Computed values

vacant O site near the boundary between non-crystalline La₂O₃ and non-crystalline HfO₂, site in the amorphous HfO₂ film, 0.4 Å off interface 2, bonds to 3 hafnium and 1 lanthanum / r2SCAN meta-GGA (remark: one site in one model; a metastable level in HSE06; the glass itself may hold the carrier; not converged with the cell's size; a lower structure may be missing; the same calculation in HSE06 missed its lab check) / defect level (+2/+1) above E_V of a-La₂O₃ 3.09 eV
O_i point defect near the interface of a-La₂O₃ on a-SiO₂, interface 1, depth 5.3 Å into a-La₂O₃, CN(La) = 3 and CN(O) = 1 for charge +2, CN(La) = 4 for charge -2 / HISS (remark: one site in one model; includes a wider rearrangement of the stack; the defect moves or rebonds away from this site; the same calculation in HSE06 missed its lab check) / defect level (0/-2) above E_V of a-La₂O₃ 2.06 eV